DFT results

Q: What does HSE06 on r2SCAN geometries give for an In atom (neighbours O at 2.05, 2.06, 2.16 and 2.25 Å; nearest metal In at 3.15 Å; 2.19 Å from the defect) at an O vacancy (charge +1; the missing O was bonded to 2 In and 1 Zn; nearest metals In at 1.9 Å, In at 2.2 Å, Zn at 2.5 Å, Ga at 3.4 Å and Ga at 3.6 Å) in amorphous InGaZnO4 (remark: not checked against measurements; a learned potential made the glass; this method's Ga and In couplings were 30 to 70% too small in two measured radicals; the isotropic part lacks core polarization; this form is never the stable one in HSE06)?
A: The a_iso(¹¹⁵In) is 1018 MHz, the smallest-magnitude principal value of the ¹¹⁵In hyperfine tensor is 974 MHz, the middle eigenvalue of the In-115 hyperfine matrix (ordered by magnitude) is 977 MHz and the largest-magnitude principal value of the ¹¹⁵In hyperfine tensor is 1103 MHz.

Task: estimate the r2SCAN result for an In atom (neighbours O at 2.06, 2.10, 2.20, 2.20, 2.45 and 2.48 Å; nearest metal Ga at 3.01 Å; 5.13 Å from the defect) at an O vacancy (charge +1; the missing O was bonded to 1 In and 2 Ga; nearest metals Ga at 1.8 Å, In at 2.3 Å, Ga at 2.6 Å, Ga at 3.4 Å and Ga at 3.8 Å) in a-InGaZnO (In:Ga:Zn = 2:3:1) (remark: not checked against measurements; a learned potential made the glass; this method's Ga and In couplings were 30 to 70% too small in two measured radicals; the isotropic part lacks core polarization; this form is never the stable one in HSE06).
Answer: a_iso(¹¹⁵In) 77.4 MHz, smallest-magnitude principal value of the ¹¹⁵In hyperfine tensor 75.2 MHz, middle eigenvalue of the In-115 hyperfine matrix (ordered by magnitude) 75.6 MHz and largest-magnitude principal value of the ¹¹⁵In hyperfine tensor 81.3 MHz

Q: What does LAK on r2SCAN geometries give for an In atom (neighbours O at 2.09, 2.09, 2.14, 2.25 and 2.41 Å; nearest metal Ga at 3.13 Å; 4.89 Å from the defect) at an O vacancy (charge +1; the missing O was bonded to 3 Ga; nearest metals Ga at 1.8 Å, Ga at 2.0 Å, Ga at 2.2 Å, Zn at 2.9 Å and Ga at 2.9 Å) in amorphous In-Ga-Zn oxide (In:Ga:Zn = 1:4:1) (remark: not checked against measurements; a learned potential made the glass; it may ionize in a larger cell; the isotropic part lacks core polarization; this form is never the stable one in HSE06)?
A: The a_iso(¹¹⁵In) is 79.0 MHz, the smallest-magnitude principal value of the ¹¹⁵In hyperfine tensor is 78.0 MHz, the middle eigenvalue of the In-115 hyperfine matrix (ordered by magnitude) is 78.0 MHz and the largest-magnitude principal value of the ¹¹⁵In hyperfine tensor is 80.0 MHz.

Task: estimate the LAK on r2SCAN geometries result for an In atom (neighbours O at 2.05, 2.13, 2.17 and 2.18 Å; H at 1.84 Å; nearest metal Zn at 3.05 Å; 1.84 Å from the defect) at an O vacancy holding one H (charge 0; as H on metal; the missing O was bonded to 3 In; nearest metals In at 2.0 Å, In at 2.2 Å, In at 2.4 Å, Zn at 3.4 Å and Zn at 3.5 Å) in a-InGaZnO (In:Ga:Zn = 3:1:2) (remark: not checked against measurements; a learned potential made the glass; it may ionize in a larger cell; the isotropic part lacks core polarization; this form is never the stable one in HSE06).
Answer: a_iso(¹¹⁵In) 802 MHz, smallest-magnitude principal value of the ¹¹⁵In hyperfine tensor 772 MHz, middle eigenvalue of the In-115 hyperfine matrix (ordered by magnitude) 772 MHz and largest-magnitude principal value of the ¹¹⁵In hyperfine tensor 863 MHz

Q: What does HSE06 on r2SCAN geometries give for an In atom (neighbours O at 2.10, 2.11, 2.12, 2.20, 2.30 and 2.39 Å; nearest metal In at 3.15 Å; 5.21 Å from the defect) at an O vacancy (charge +1; the missing O was bonded to 3 In; nearest metals In at 1.7 Å, In at 2.1 Å, In at 2.7 Å, In at 3.0 Å and In at 3.5 Å) in amorphous In-Ga-Zn oxide (In:Ga:Zn = 10:1:1) (remark: not checked against measurements; a learned potential made the glass; the structure isn't a minimum in HSE06; this method's Ga and In couplings were 30 to 70% too small in two measured radicals; the isotropic part lacks core polarization; this form is never the stable one in HSE06)?
A: The a_iso(¹¹⁵In) is 58.4 MHz, the smallest-magnitude principal value of the ¹¹⁵In hyperfine tensor is 55.9 MHz, the middle eigenvalue of the In-115 hyperfine matrix (ordered by magnitude) is 56.3 MHz and the largest-magnitude principal value of the ¹¹⁵In hyperfine tensor is 62.9 MHz.

Q: What does LAK on r2SCAN geometries give for an In atom (neighbours O at 2.06, 2.07, 2.08, 2.17 and 2.23 Å; nearest metal Ga at 3.05 Å; 2.83 Å from the defect) at an O vacancy holding two H (charge +1; as two H on metals; the missing O was bonded to 1 In and 3 Zn; nearest metals Zn at 1.8 Å, Zn at 2.1 Å, In at 2.1 Å, Zn at 2.6 Å and Zn at 3.5 Å) in a-InGaZnO (In:Ga:Zn = 1:1:2) (remark: a learned potential made the glass; the isotropic part lacks core polarization; this form is never the stable one in HSE06)?
A: The a_iso(¹¹⁵In) is -42.5 MHz, the smallest-magnitude principal value of the ¹¹⁵In hyperfine tensor is -41.4 MHz, the middle eigenvalue of the In-115 hyperfine matrix (ordered by magnitude) is -42.3 MHz and the largest-magnitude principal value of the ¹¹⁵In hyperfine tensor is -43.7 MHz.

Task: estimate the HSE06 on r2SCAN geometries result for an In atom (neighbours O at 2.06, 2.09, 2.16, 2.17, 2.27 and 2.29 Å; nearest metal Ga at 2.92 Å; 6.08 Å from the defect) at an O vacancy holding one H (charge 0; as H on metal; the missing O was bonded to 3 Ga; nearest metals Ga at 1.8 Å, Ga at 2.1 Å, Ga at 2.3 Å, Ga at 3.2 Å and Ga at 3.3 Å) in amorphous In-Ga mixed oxide with a molar In-to-Ga ratio of 1:5 (remark: not checked against measurements; a learned potential made the glass; it may ionize in a larger cell; this method's Ga and In couplings were 30 to 70% too small in two measured radicals; the isotropic part lacks core polarization; this form is never the stable one in HSE06).
Answer: a_iso(¹¹⁵In) 52.8 MHz, smallest-magnitude principal value of the ¹¹⁵In hyperfine tensor 51.9 MHz, middle eigenvalue of the In-115 hyperfine matrix (ordered by magnitude) 52.2 MHz and largest-magnitude principal value of the ¹¹⁵In hyperfine tensor 54.4 MHz

Q: What does LAK on r2SCAN geometries give for an In atom (neighbours O at 2.04, 2.04, 2.06 and 2.07 Å; nearest metal Ga at 3.26 Å; 4.85 Å from the defect) at an O vacancy (charge +1; the missing O was bonded to 1 In, 1 Ga and 1 Zn; nearest metals Ga at 1.9 Å, Zn at 2.4 Å, In at 2.5 Å, Zn at 2.9 Å and In at 3.5 Å) in a-InGaZnO (In:Ga:Zn = 4:2:3) (remark: not checked against measurements; a learned potential made the glass; it may ionize in a larger cell; the isotropic part lacks core polarization; this form is never the stable one in HSE06)?
A: The a_iso(¹¹⁵In) is 154 MHz, the smallest-magnitude principal value of the ¹¹⁵In hyperfine tensor is 152 MHz, the middle eigenvalue of the In-115 hyperfine matrix (ordered by magnitude) is 152 MHz and the largest-magnitude principal value of the ¹¹⁵In hyperfine tensor is 159 MHz.

Q: What does HSE06 on r2SCAN geometries give for an In atom (neighbours O at 2.17, 2.17, 2.21, 2.21, 2.32 and 2.33 Å; H at 2.30 Å; nearest metal Zn at 3.21 Å; 2.3 Å from the defect) at interstitial H (charge 0; as H on metal; nearest metals Zn at 1.7 Å, In at 2.3 Å, Zn at 2.4 Å, Zn at 2.6 Å and In at 3.2 Å) in amorphous In-Zn mixed oxide with a molar In-to-Zn ratio of 2:1 (remark: a learned potential made the glass; the structure isn't a minimum in HSE06; this method's Ga and In couplings were 30 to 70% too small in two measured radicals; the isotropic part lacks core polarization; this form is never the stable one in HSE06)?
A: The a_iso(¹¹⁵In) is -126 MHz, the smallest-magnitude principal value of the ¹¹⁵In hyperfine tensor is -116 MHz, the middle eigenvalue of the In-115 hyperfine matrix (ordered by magnitude) is -130 MHz and the largest-magnitude principal value of the ¹¹⁵In hyperfine tensor is -131 MHz.

Q: What does LAK on r2SCAN geometries give for an In atom (neighbours O at 2.03, 2.13, 2.17 and 2.35 Å; nearest metal In at 3.00 Å; 2.27 Å from the defect) with the most spin in its sphere at an O vacancy (charge +1; the missing O was bonded to 2 In and 2 Zn; nearest metals In at 2.3 Å, In at 2.3 Å, Zn at 2.7 Å, Zn at 3.1 Å and In at 3.7 Å) in amorphous In-Ga-Zn oxide (In:Ga:Zn = 2:1:2) (remark: not checked against measurements; a learned potential made the glass; it may ionize in a larger cell; the isotropic part lacks core polarization; this form is never the stable one in HSE06)?
A: The a_iso(¹¹⁵In) is 3970 MHz, the smallest-magnitude principal value of the ¹¹⁵In hyperfine tensor is 3901 MHz, the middle eigenvalue of the In-115 hyperfine matrix (ordered by magnitude) is 3906 MHz and the largest-magnitude principal value of the ¹¹⁵In hyperfine tensor is 4104 MHz.

Q: What does LAK on r2SCAN geometries give for an In atom (neighbours O at 2.08, 2.12, 2.14, 2.14 and 2.20 Å; nearest metal Zn at 3.24 Å; 4.13 Å from the defect) at interstitial H (charge 0; as H on metal; nearest metals Zn at 1.7 Å, Zn at 1.7 Å, Ga at 2.5 Å, Zn at 2.9 Å and In at 3.4 Å) in amorphous In-Ga-Zn oxide (In:Ga:Zn = 1:3:6) (remark: a learned potential made the glass; the structure isn't a minimum in HSE06; the isotropic part lacks core polarization; this form is never the stable one in HSE06)?
A: The a_iso(¹¹⁵In) is -15.8 MHz, the smallest-magnitude principal value of the ¹¹⁵In hyperfine tensor is -12.8 MHz, the middle eigenvalue of the In-115 hyperfine matrix (ordered by magnitude) is -17.1 MHz and the largest-magnitude principal value of the ¹¹⁵In hyperfine tensor is -17.6 MHz.

Q: What does HSE06 on r2SCAN geometries give for an In atom (neighbours O at 2.15, 2.16, 2.19, 2.22, 2.27 and 2.29 Å; nearest metal Ga at 2.99 Å; 7.05 Å from the defect) at an O vacancy holding one H (charge 0; as H on metal; the missing O was bonded to 1 In and 2 Ga; nearest metals Ga at 1.9 Å, Ga at 1.9 Å, Zn at 3.0 Å, Ga at 3.1 Å and Ga at 3.2 Å) in a-InGaZnO (In:Ga:Zn = 1:2:1) (remark: not checked against measurements; a learned potential made the glass; this method's Ga and In couplings were 30 to 70% too small in two measured radicals; the isotropic part lacks core polarization; this form is never the stable one in HSE06)?
A: The a_iso(¹¹⁵In) is 152 MHz, the smallest-magnitude principal value of the ¹¹⁵In hyperfine tensor is 148 MHz, the middle eigenvalue of the In-115 hyperfine matrix (ordered by magnitude) is 148 MHz and the largest-magnitude principal value of the ¹¹⁵In hyperfine tensor is 159 MHz.

Q: What does HSE06 on r2SCAN geometries give for an In atom (neighbours O at 2.10, 2.11, 2.14, 2.19, 2.20 and 2.33 Å; nearest metal Ga at 3.01 Å; 4.39 Å from the defect) at interstitial H (charge 0; as H on metal; nearest metals Zn at 1.7 Å, Zn at 2.3 Å, Ga at 2.9 Å, Ga at 3.2 Å and Ga at 3.3 Å) in a-InGaZnO (In:Ga:Zn = 3:2:1) (remark: a learned potential made the glass; the structure isn't a minimum in HSE06; this method's Ga and In couplings were 30 to 70% too small in two measured radicals; the isotropic part lacks core polarization; this form is never the stable one in HSE06)?
A: The a_iso(¹¹⁵In) is 18.1 MHz, the smallest-magnitude principal value of the ¹¹⁵In hyperfine tensor is 13.9 MHz, the middle eigenvalue of the In-115 hyperfine matrix (ordered by magnitude) is 14.7 MHz and the largest-magnitude principal value of the ¹¹⁵In hyperfine tensor is 25.7 MHz.

Q: What does r2SCAN give for an In atom (neighbours O at 2.09, 2.12, 2.13, 2.15 and 2.18 Å; nearest metal Zn at 3.03 Å; 6.41 Å from the defect) at an O vacancy holding one H (charge 0; as H on metal; the missing O was bonded to 1 In and 2 Zn; nearest metals Zn at 1.8 Å, Zn at 2.0 Å, In at 2.1 Å, In at 3.2 Å and Zn at 3.3 Å) in amorphous In-Zn oxide (In:Zn = 1:2) (remark: not checked against measurements; a learned potential made the glass; it may ionize in a larger cell; this method's Ga and In couplings were 30 to 70% too small in two measured radicals; the isotropic part lacks core polarization; this form is never the stable one in HSE06)?
A: The a_iso(¹¹⁵In) is 149 MHz, the smallest-magnitude principal value of the ¹¹⁵In hyperfine tensor is 147 MHz, the middle eigenvalue of the In-115 hyperfine matrix (ordered by magnitude) is 147 MHz and the largest-magnitude principal value of the ¹¹⁵In hyperfine tensor is 153 MHz.

Task: estimate the HSE06 on r2SCAN geometries result for an In atom (neighbours O at 2.05, 2.06 and 2.08 Å; nearest metal In at 3.19 Å; 1.56 Å from the defect) with the most spin in its sphere at an O vacancy holding one H (charge 0; as H on metal; the missing O was bonded to 3 In and 1 Ga; nearest metals In at 1.6 Å, Ga at 2.2 Å, In at 2.3 Å, In at 3.3 Å and Ga at 3.6 Å) in amorphous In-Ga mixed oxide with a molar In-to-Ga ratio of 1:1 (remark: not checked against measurements; a learned potential made the glass; this method's Ga and In couplings were 30 to 70% too small in two measured radicals; the isotropic part lacks core polarization; this form is never the stable one in HSE06).
Answer: a_iso(¹¹⁵In) 3401 MHz, smallest-magnitude principal value of the ¹¹⁵In hyperfine tensor 3296 MHz, middle eigenvalue of the In-115 hyperfine matrix (ordered by magnitude) 3297 MHz and largest-magnitude principal value of the ¹¹⁵In hyperfine tensor 3611 MHz

Task: estimate the r2SCAN result for an In atom (neighbours O at 2.08, 2.11, 2.12, 2.16 and 2.18 Å; nearest metal In at 3.09 Å; 2.73 Å from the defect) at interstitial H (charge 0; as H on metal; nearest metals Zn at 1.7 Å, In at 2.7 Å, In at 2.7 Å, In at 2.8 Å and In at 3.0 Å) in amorphous In-Ga-Zn oxide (In:Ga:Zn = 4:1:1) (remark: a learned potential made the glass; this method's Ga and In couplings were 30 to 70% too small in two measured radicals; the isotropic part lacks core polarization; this form is never the stable one in HSE06).
Answer: a_iso(¹¹⁵In) -39.7 MHz, smallest-magnitude principal value of the ¹¹⁵In hyperfine tensor -38.5 MHz, middle eigenvalue of the In-115 hyperfine matrix (ordered by magnitude) -39.7 MHz and largest-magnitude principal value of the ¹¹⁵In hyperfine tensor -40.9 MHz

Task: estimate the LAK on r2SCAN geometries result for an In atom (neighbours O at 2.10, 2.12, 2.28 and 2.30 Å; nearest metal Ga at 3.22 Å; 2.1 Å from the defect) with the most spin in its sphere at an O vacancy (charge +1; the missing O was bonded to 4 In; nearest metals In at 2.1 Å, In at 2.2 Å, In at 2.6 Å, In at 2.6 Å and In at 3.7 Å) in a-InGaZnO (In:Ga:Zn = 3:1:1) (remark: not checked against measurements; a learned potential made the glass; the structure isn't a minimum in HSE06; it may ionize in a larger cell; the isotropic part lacks core polarization; this form is never the stable one in HSE06).
Answer: a_iso(¹¹⁵In) 2439 MHz, smallest-magnitude principal value of the ¹¹⁵In hyperfine tensor 2378 MHz, middle eigenvalue of the In-115 hyperfine matrix (ordered by magnitude) 2384 MHz and largest-magnitude principal value of the ¹¹⁵In hyperfine tensor 2554 MHz

Q: What does HSE06 on r2SCAN geometries give for an In atom (neighbours O at 2.08, 2.15, 2.16, 2.18 and 2.19 Å; nearest metal Zn at 3.16 Å; 5.02 Å from the defect) at an O vacancy (charge +1; the missing O was bonded to 2 In, 1 Ga and 1 Zn; nearest metals In at 2.1 Å, Zn at 2.3 Å, In at 2.6 Å, In at 3.2 Å and Ga at 3.2 Å) in a-InGaZnO (In:Ga:Zn = 5:1:3) (remark: not checked against measurements; a learned potential made the glass; it may ionize in a larger cell; this method's Ga and In couplings were 30 to 70% too small in two measured radicals; the isotropic part lacks core polarization; this form is never the stable one in HSE06)?
A: The a_iso(¹¹⁵In) is 150 MHz, the smallest-magnitude principal value of the ¹¹⁵In hyperfine tensor is 149 MHz, the middle eigenvalue of the In-115 hyperfine matrix (ordered by magnitude) is 150 MHz and the largest-magnitude principal value of the ¹¹⁵In hyperfine tensor is 151 MHz.

Q: What does LAK on r2SCAN geometries give for an In atom (neighbours O at 2.07, 2.14, 2.24, 2.24, 2.26 and 2.33 Å; nearest metal In at 3.20 Å; 5.22 Å from the defect) at an O vacancy (charge +1; the missing O was bonded to 3 In; nearest metals In at 2.0 Å, In at 2.1 Å, In at 2.5 Å, In at 3.4 Å and In at 3.7 Å) in amorphous In2O3 (remark: not checked against measurements; a learned potential made the glass; the isotropic part lacks core polarization; this form is never the stable one in HSE06)?
A: The a_iso(¹¹⁵In) is 48.0 MHz, the smallest-magnitude principal value of the ¹¹⁵In hyperfine tensor is 46.1 MHz, the middle eigenvalue of the In-115 hyperfine matrix (ordered by magnitude) is 46.3 MHz and the largest-magnitude principal value of the ¹¹⁵In hyperfine tensor is 51.6 MHz.

Task: estimate the r2SCAN result for an In atom (neighbours O at 2.12, 2.13, 2.13, 2.17 and 2.21 Å; nearest metal In at 3.07 Å; 3.92 Å from the defect) at an O vacancy (charge +1; the missing O was bonded to 1 In and 3 Zn; nearest metals Zn at 1.7 Å, Zn at 2.3 Å, Zn at 2.4 Å, In at 2.6 Å and Zn at 3.3 Å) in amorphous In-Zn mixed oxide with a molar In-to-Zn ratio of 1:5 (remark: not checked against measurements; a learned potential made the glass; this method's Ga and In couplings were 30 to 70% too small in two measured radicals; the isotropic part lacks core polarization; this form is never the stable one in HSE06).
Answer: a_iso(¹¹⁵In) 41.8 MHz, smallest-magnitude principal value of the ¹¹⁵In hyperfine tensor 38.8 MHz, middle eigenvalue of the In-115 hyperfine matrix (ordered by magnitude) 39.7 MHz and largest-magnitude principal value of the ¹¹⁵In hyperfine tensor 46.9 MHz

Task: estimate the r2SCAN result for an In atom (neighbours O at 2.14, 2.17, 2.17, 2.21 and 2.26 Å; nearest metal Zn at 3.14 Å; 2.0 Å from the defect) with the most spin in its sphere at an O vacancy (charge +1; the missing O was bonded to 2 In and 2 Zn; nearest metals In at 2.0 Å, Zn at 2.4 Å, In at 2.5 Å, Zn at 2.7 Å and Zn at 2.8 Å) in amorphous In-Zn mixed oxide with a molar In-to-Zn ratio of 1:3 (remark: not checked against measurements; a learned potential made the glass; it may ionize in a larger cell; this method's Ga and In couplings were 30 to 70% too small in two measured radicals; the isotropic part lacks core polarization; this form is never the stable one in HSE06).
Answer: a_iso(¹¹⁵In) 1970 MHz, smallest-magnitude principal value of the ¹¹⁵In hyperfine tensor 1912 MHz, middle eigenvalue of the In-115 hyperfine matrix (ordered by magnitude) 1917 MHz and largest-magnitude principal value of the ¹¹⁵In hyperfine tensor 2080 MHz

Q: What does LAK on r2SCAN geometries give for an In atom (neighbours O at 2.10, 2.13, 2.14, 2.27, 2.28 and 2.29 Å; nearest metal In at 3.12 Å; 4.3 Å from the defect) at an O vacancy (charge +1; the missing O was bonded to 1 In and 2 Ga; nearest metals Ga at 1.7 Å, Ga at 2.2 Å, In at 2.2 Å, In at 3.2 Å and Ga at 3.2 Å) in amorphous In-Ga oxide (In:Ga = 3:1) (remark: not checked against measurements; a learned potential made the glass; the isotropic part lacks core polarization; this form is never the stable one in HSE06)?
A: The a_iso(¹¹⁵In) is 94.0 MHz, the smallest-magnitude principal value of the ¹¹⁵In hyperfine tensor is 89.0 MHz, the middle eigenvalue of the In-115 hyperfine matrix (ordered by magnitude) is 90.0 MHz and the largest-magnitude principal value of the ¹¹⁵In hyperfine tensor is 102 MHz.

Task: estimate the LAK on r2SCAN geometries result for an In atom (neighbours O at 2.10, 2.15, 2.15, 2.16 and 2.28 Å; nearest metal Ga at 3.01 Å; 2.02 Å from the defect) at an O vacancy (charge +1; the missing O was bonded to 2 In and 2 Ga; nearest metals Ga at 1.7 Å, In at 2.0 Å, In at 2.4 Å, Ga at 2.5 Å and Ga at 3.4 Å) in amorphous In-Ga mixed oxide with a molar In-to-Ga ratio of 1:2 (remark: not checked against measurements; a learned potential made the glass; the isotropic part lacks core polarization; this form is never the stable one in HSE06).
Answer: a_iso(¹¹⁵In) 1013 MHz, smallest-magnitude principal value of the ¹¹⁵In hyperfine tensor 955 MHz, middle eigenvalue of the In-115 hyperfine matrix (ordered by magnitude) 960 MHz and largest-magnitude principal value of the ¹¹⁵In hyperfine tensor 1125 MHz

Task: estimate the LAK on r2SCAN geometries result for an In atom (neighbours O at 2.08, 2.08, 2.18, 2.18 and 2.55 Å; nearest metal Zn at 3.18 Å; 4.01 Å from the defect) at an O vacancy (charge +1; the missing O was bonded to 3 In and 1 Ga; nearest metals In at 1.9 Å, In at 2.0 Å, Ga at 2.4 Å, In at 2.8 Å and Zn at 3.3 Å) in a-InGaZnO (In:Ga:Zn = 2:1:1) (remark: not checked against measurements; a learned potential made the glass; it may ionize in a larger cell; the isotropic part lacks core polarization; this form is never the stable one in HSE06).
Answer: a_iso(¹¹⁵In) 83.0 MHz, smallest-magnitude principal value of the ¹¹⁵In hyperfine tensor 82.0 MHz, middle eigenvalue of the In-115 hyperfine matrix (ordered by magnitude) 82.0 MHz and largest-magnitude principal value of the ¹¹⁵In hyperfine tensor 86.0 MHz